Computed values

[rev-vdW-DF2] Al/Sc-terminated Al3Sc(111) with adsorbed C2H6: ΔZPE_ads = 0.01 eV, net charge of the adsorbed species by Bader analysis = -0.08 e, ΔΦ (after minus before adsorption) at one adsorbate per 1.16 nm² = -0.28 eV, ω_max of the adsorbate (harmonic) = 3012 cm^-1
[r2SCAN+rVV10] bare NiAl(110), C atom (in CO; bonded to O, and to Ni of the surface) of reacted W(CO)6 (split into C5O5W (on Al and Ni) and CO (on Ni)), coverage 1.08 per nm² (remark: other products may be lower): carbon–oxygen bond length = 1.15 Å, C(adsorbate)-Ni(surface) bond distance = 1.75 Å, height h above the top non-H atom of the adsorbate-free slab = 1.8 Å
[r2SCAN+rVV10] clean amorphous InGaZnO4 surface, C atom (in C6H15O3Si; bonded to 2 H, O and C; one of 3 alike) of reacted Si(OEt)4 (split into C6H15O3Si (on O and Zn) and C2H5O (on Zn)), 0.86 nm⁻² coverage (remark: one small patch, and a learned potential made the glass; other products may be lower): length of the shortest carbon–hydrogen bond = 1.09 Å, distance from C to its farthest bonded H neighbor = 1.10 Å, carbon–oxygen bond length = 1.44 Å, bond length d(C-C) = 1.51 Å, height h above the top non-H atom of the adsorbate-free slab = 2.0 Å
[transition-state theory on optB88-vdW//r2SCAN+rVV10] Si(100)-(2×1) surface with one OH and one H per dimer and all OH groups aligned on one side of the row, MoO2Cl2 adsorbed on a full inhibitor layer of (dimethylamino)trimethylsilane (bound by SiMe3(NMe2) + H* → SiC3H9* + C2H7N; 3.4 per nm²), less one molecule per cell,, supercell area 1.18 nm², p_gas = 10 Pa (remark: not checked against measurements; with estimated vibrations): base-10 logarithm of the equilibrium fractional coverage of the intact adsorbate at 400 °C, without reactions = -7.3
[B3LYP-D4/C-PCM] the intermediate in the aqueous cleavage of the Si-Cl bond of SiH3-Cl by HF, 3 further explicit waters, etchant at 1 mol/L, associative path; at this point: adduct: silicon–chlorine separation along the bond to the leaving group = 2.438 Å, silicon–fluorine distance in the new bond = 1.780 Å, angle of the new bond relative to the bond to the leaving group = 180 °
[HSE06] beta-Si3N4 (space group P63/m), interstitial Rh, net spin 0 μB at charge -1 and 1 μB at charge -2 (remark: one charge is never the lowest (negative U)): (2-/-) thermodynamic transition level above the valence band edge = 5.56 eV, (2-/-) thermodynamic transition level below the conduction band edge = 0.21 eV
[RPBE//r2SCAN+rVV10] Ir(111), with a quarter layer of O in fcc hollows (2×2), etch step *Ir + *OH + HCl(g) → *Ir-Cl + H2O(g) (HCl turning OH into H2O; once the site has reacted with 1 HCl), 1.02 nm² cell (remark: not checked against measurements; a better way to the gas may need less): E_des of the gaseous product = 0.31 eV
[r2SCAN+rVV10//rev-vdW-DF2] Co/Si-terminated CoSi2(110) with adsorbed HN(CH3)2 (remark: the same calculation in rev-vdW-DF2 missed its lab check on binding energies): ΔG of adsorption at 200 °C and a pressure of 10 Pa, harmonic adsorbate model = -0.03 eV, ΔG of adsorption at 300 °C and a pressure of 10 Pa, harmonic adsorbate model = 0.23 eV, ΔG of adsorption at 400 °C and a pressure of 10 Pa, harmonic adsorbate model = 0.48 eV
[HISS] diamond-cubic Ge (space group Fd-3m), Hg on Ge's site, net spin 2 μB at charge 0 and 1 μB at charge -1 (remark: the spin is unsure; this method missed its lab check): (-/0) thermodynamic transition level above the valence band edge = 0.19 eV, (-/0) thermodynamic transition level below the conduction band edge = 0.87 eV [experimental value: Ge (Fd-3m): defect level above the valence band = 0.09 eV (for Hg, acceptor)]
[r2SCAN ΔSCF] cubic Y2O3 (space group Ia-3), Si on Y's site next to interstitial O, charge -1, on the Y site with 6 O at 2.25 to 2.33 Å, atom: O with 1 Si at 1.63 Å and 3 Y at 2.28 to 2.30 Å, part of the defect (remark: such values missed their lab check): O 1s BE shift vs. pristine crystal = 0.62 eV, initial-state component of the oxygen 1s XPS chemical shift, referenced to the defect-free host = -0.09 eV, final-state contribution to the O 1s core-level shift relative to the perfect crystal = 0.71 eV
[ωB97M-V//ωB97X-D3(BJ)] gaseous IrF3⁻, anion of: iridium trifluoride (remark: a ground state's spin is unsure): ground-state multiplicity = 4
[r2SCAN] β-Ga2O3 (C2/m) with Zr on 8.33% of the Ga sites (3.2×10²¹ cm⁻³), periodic array of neutral dopants, site beside 6 O, at the undoped r2SCAN lattice, no spin-orbit coupling (remark: the same calculation in HSE06 missed its lab check): computed energy gap change due to doping, between the band edges of host character = 0.269 eV